formula & space group & case & method & remark & result & expt. \\
\hline
Zn$_{6}$CdMgO$_{8}$ & Cm & nitrogen substituting for oxygen (site 2 of 6), on 1 of 16 sublattice sites & HSE06 hybrid DFT & - & theoretical widest gap near the Fermi level 1.514 eV; theoretical gap between filled and empty levels 0.000 eV; net spin moment of the cell 1 μB; largest spin moment on one atom 0.496 μB & - \\
ZnCdIn4O8 & F-43m & neutral Cd interstitial, 28-atom cell & mBJ & - & theoretical widest gap near the Fermi level 2.271 eV; theoretical gap between filled and empty levels 0.000 eV & - \\
Hf$_{2}$GeSiO$_{8}$ & C2 & lanthanum substituting for hafnium (site 2 of 2), on 1 of 4 sublattice sites & DFT (PBE) & doubtful: it relaxed to a cell whose proportions differ from the given one's by over 8% & theoretical widest gap near the Fermi level 4.104 eV; theoretical gap between filled and empty levels 0.000 eV & - \\
TiSiC2 & P3m1 & Al substituting for Si (site 4 of 4), 1 in 12 & DFT (PBE) & - & theoretical widest gap near the Fermi level 0.422 eV; theoretical gap between filled and empty levels 0.000 eV & - \\
NiSi3P4 & I-42m & - & PBE0 & - & theoretical widest gap near the Fermi level 1.657 eV; theoretical gap between filled and empty levels 1.657 eV & - \\
beta-gallium sesquioxide & - & nitrogen substituting for oxygen (site 3 of 3), dopant: N, 5.56% & DFT (PBEsol) & - & theoretical widest gap near the Fermi level 1.108 eV; theoretical gap between filled and empty levels 1.108 eV & undoped Ga2O3 (monoclinic, C2/m): band gap 4.9 eV \\
Al$_{3}$PAs$_{2}$ & I-4m2 & neutral phosphorus-site vacancy, 30-atom supercell & B3LYP & - & theoretical widest gap near the Fermi level 1.568 eV; theoretical gap between filled and empty levels 0.000 eV & - \\
barium metatitanate (BaTiO$_{3}$) & Amm2 & - & r2SCANh & - & theoretical widest gap near the Fermi level 3.399 eV; theoretical gap between filled and empty levels 3.399 eV & BaTiO3 (P4mm): band gap 3.3 eV (n-type) \\